{"formula": "PtPBr₂", "sg": "Cm", "xc": "r2SCAN+rVV10", "N(EF) including spin-orbit coupling [per eV per atom]": 0.27}
{"formula": "Ta₇Cr₆", "sg": "R-3m", "xc": "r2SCAN", "N(EF) including spin-orbit coupling [per eV per atom]": 0.86, "cohesive energy including spin-orbit coupling [eV atom⁻¹]": 5.58}